Calculated properties

Q: What does r2SCAN+rVV10 give for Dy-substituted m-phase Hf0.5Zr0.5O2 (P21/c) with a Dy cation fraction of 18.8% and a compensating O-vacancy fraction of 4.69% (stress-free, one quasi-random Hf13Zr13Dy6O61 cell)?
A: The effective coordination of Dy atoms is 6.6, the mean bond length at Dy sites is 2.289 Å, the effective coordination of Hf atoms is 6.6, the mean bond length at Hf sites is 2.126 Å, the effective coordination of Zr atoms is 6.2 and the mean bond length at Zr sites is 2.122 Å.

Q: What does r2SCAN+rVV10 give for monoclinic (P21/c) HfO2 with Dy on 12.5% of the cation sites and compensating vacancies on 3.12% of the O sites (stress-free, one quasi-random Hf28Dy4O62 cell)?
A: The effective coordination of Dy atoms is 6.6, the mean bond length at Dy sites is 2.285 Å, the effective coordination of Hf atoms is 6.5, the mean bond length at Hf sites is 2.120 Å, the effective coordination of O atoms is 3.4 and the mean bond length at O sites is 2.134 Å.